First-principles data

crystal & symmetry & case & functional & remark & computed band gap [eV] & observed \\
\hline
(001) ordered Sn$_{0.5}$Ge$_{0.5}$ surface & Pmma & H-capped slab of thickness 12.3 Å & optPBE-vdW & - & 0.00 & - \\
ScHfTi2Sb2 & I4mm & - & r2SCAN meta-GGA & - & 0.00 & - \\
Fe$_{3}$Ni$_{4}$Ga intermetallic & I4/mmm & (100) slab, slab thickness = 5.3 Å & r2SCAN meta-GGA & - & 0.00 & - \\
NbMo6 & C2/m & - & optB88-vdW & - & 0.00 & - \\
KAuCl2 & C2/m & (100) surface, 16.3 Å film & HSE06 hybrid DFT & - & 5.02 & - \\
PtTeSe$_{4}$ & P$\bar{1}$ & ultrathin sheet, 1 ML & HSEsol & - & 1.13 & - \\
Pd$_{2}$Au intermetallic & C2/c & (001) slab, slab thickness = 9.2 Å & r2SCAN meta-GGA & - & 0.00 & - \\
ordered In$_{0.5}$Al$_{0.5}$Se & Pnma & - & HSE06 hybrid DFT & - & 1.44 & - \\
TiPtS$_{3}$Se & Cm & - & HSE06+D3(BJ) & - & 0.98 & - \\
La$_{2}$PtPd intermetallic & - & thin (11$\bar{2}$0)-oriented layer, approximately 8 Å thick, {110} in cubic notation, with yttrium replacing the outermost lanthanum & HSEsol & - & 0.00 & - \\
V$_{5}$Mo intermetallic & C2/m & (100) slab, slab thickness = 11.0 Å & HSE06 hybrid DFT & - & 0.00 & - \\
Ti$_{3}$Te (titanium telluride) & Pm$\bar{3}$m & (111) slab, slab thickness = 7.1 Å & HSE06 hybrid DFT & - & 0.00 & - \\
(11$\bar{2}$0) TlPtAsO$_{6}$ surface & P312 & slab thickness = 7.6 Å & HSE06 hybrid DFT & - & 1.64 & - \\
RhTaO$_{4}$ (rhodium tantalum oxide) & P2/c & (001) slab, slab thickness = 7.7 Å & HSE12s & - & 2.11 & - \\
Zr$_{2}$NbIn intermetallic & - & thin (110)-oriented layer, thickness: approx. 12 Å & r2SCAN meta-GGA & - & 0.00 & - \\
Mn$_{3}$Sn intermetallic & P6$_{3}$/mmc & (10$\bar{1}$0) slab, slab thickness = 4.6 Å & DFT (PBEsol) & doubtful & 0.00 & - \\
Ba$_{2}$Bi$_{2}$LiAgS$_{2}$Se$_{4}$ & Amm2 & - & HSE06 hybrid DFT & - & 1.99 & - \\
Pt$_{5}$Zn$_{4}$Ga intermetallic & P4/mmm & - & HISS & - & 0.00 & - \\
Ti$_{6}$RhCu intermetallic & I4/mmm & - & HISS & - & 0.00 & - \\
FeCo$_{5}$ intermetallic & P$\bar{6}$2m & (10$\bar{1}$0) slab, slab thickness = 3.7 Å & PBEsol+DMFT & - & 0.00 & - \\
Ti$_{3}$Ru$_{2}$Pt intermetallic & P4/mmm & (110) slab, slab thickness = 8.8 Å & r2SCAN meta-GGA & - & 0.00 & - \\
HfTiNi intermetallic & Pnma & - & r2SCAN+rVV10 & - & 0.00 & - \\
(110) ordered Sr$_{0.8}$Ca$_{0.2}$Te surface & I4/mmm & slab thickness = 6.6 Å & N12 & - & 2.02 & - \\
CoPt2Cu2 & R3m & - & DFT (PBEsol) & - & 0.00 & - \\
Sc4GeO8 & C2/m & (100) surface, 15.1 Å film & HSEsol & - & 4.59 & - \\
Ir$_{3}$Al$_{4}$ intermetallic & R$\bar{3}$m & - & mBEEF & - & 0.00 & - \\
La$_{2}$AgSn$_{2}$ intermetallic & - & thin (100)-oriented layer, roughly 8 angstroms thick, using the ordered phase's crystallographic axes & HSE06 hybrid DFT & - & 0.00 & - \\
ordered ZnP$_{0.5}$As$_{1.5}$ & Cmc2$_{1}$ & - & HSE06 hybrid DFT & - & 0.86 & - \\
MoCo3Al2 & P4/mmm & (101) surface, 7.9 Å film & DFT (PBEsol) & - & 0.00 & - \\
VNi$_{2}$Al intermetallic & P4/mmm & (110) slab, slab thickness = 5.6 Å & DFT (PBEsol) & - & 0.00 & bulk VNi2Al (Heusler, Fm-3m): band gap = 0 eV (a metal, no gap) \\
cobalt(II) oxide & P6$_{3}$mc & - & r2SCAN meta-GGA & not the ground state & 0.00 & - \\
CsK$_{2}$Au$_{3}$C$_{6}$ (cesium potassium gold carbide) & C2/m & - & WC & - & 2.35 & - \\